First-principles data

compound, space group, system, measured, theory, remark, result
Al2NP, R3m, "tin dopant on a phosphorus site (Sn_{P}), 1 in every 7 substituted", -, rVV10, "doubtful: the moment doesn't fit the electron count, so bands are partly filled on this k-mesh", calculated electronic gap between occupied and empty levels 0.000 eV
413 MAX phase Ti4AlN3, -, "sulfur dopant on a nitrogen site (S_{N}) (site 2 of 2), 16.7% S doping", -, DFT (PBEsol), -, calculated electronic gap between occupied and empty levels 0.000 eV
In5AlAs6, C2, "neutral arsenic-on-indium antisite (As_{In}) (site 4 of 5), 36-atom host supercell", -, DFT-LDA, -, calculated electronic gap between occupied and empty levels 0.000 eV
SrLaFeSnO6, Pc, "Mn substituting for Fe, 1 in 4", -, DD-RSH-CAM, not the ground state, calculated electronic gap between occupied and empty levels 4.214 eV; cell spin magnetic moment 19 μ_B; highest spin moment of any atom 4.385 μ_B
sulfur trioxide (SO3), P21/c, "hydrogen dopant on an oxygen site (H_{O}) (site 1 of 3), 1 in every 24 substituted", -, GW (G0W0@r²SCAN), -, calculated electronic gap between occupied and empty levels 4.508 eV
CZTSe (Cu2ZnSnSe4), I-42m, -, Cu2ZnSnSe4 (I-4): band gap 1.04 eV, DFT (PBEsol), -, calculated electronic gap between occupied and empty levels 0.000 eV; calculated largest eigenvalue gap in the neighborhood of the Fermi level 0.242 eV
Cu2GaAlS4, I-42m, "chlorine dopant on a sulfur site (Cl_{S}), 1 in every 16 substituted", -, DD-RSH-CAM, -, calculated electronic gap between occupied and empty levels 0.000 eV
Bi2MoO6, P42/mnm, "tin dopant on a bismuth site (Sn_{Bi}), 12.5% Sn doping", -, hybrid DFT (HSE06), -, calculated electronic gap between occupied and empty levels 0.000 eV
Cd7HgSe7Te, P3m1, "gallium dopant on a cadmium site (Ga_{Cd}) (site 4 of 7), 4.76% Ga doping", -, r²SCAN+rVV10, -, calculated electronic gap between occupied and empty levels 0.000 eV
In6NAs5, Cm, "Sb substituting for As (site 2 of 3), 1 in 15", -, hybrid DFT (HSE06), -, calculated electronic gap between occupied and empty levels 0.038 eV
enargite-type copper thiophosphate, -, "hafnium dopant on a copper site (Hf_{Cu}) (site 1 of 2), 1 in every 12 substituted", -, DD-r²SCANH, -, calculated electronic gap between occupied and empty levels 0.475 eV; cell spin magnetic moment 0.998 μ_B; highest spin moment of any atom 0.224 μ_B
Si2Te, -, freestanding sheet, -, optB86b-vdW, -, calculated electronic gap between occupied and empty levels 0.000 eV